* Y-doped m-ZrO2 (P21/c), 6.25 cat% Y, with 1.56% compensating O vacancies, film constrained in plane to the (111) net of the polar phase, biaxially strained by +2%, own lowest-energy orientation, alloy modeled by one Zr30Y2O63 SQS: HSE06 on r2SCAN+rVV10 geometries (remark: not checked against measurements) calculated energy gap (counting any defect levels) 5.14 eV
* rutile TiO2 with 2 Ca_Ti and 2 V_O per 8-f.u. cell, lowest arrangement found, stress-free, space group Ima2: DD-PBE0 on r2SCAN+rVV10 geometries (remark: not checked against measurements; the rutile cell is probably only metastable; the rutile cell is partly reconstructed) calculated energy gap 4.49 eV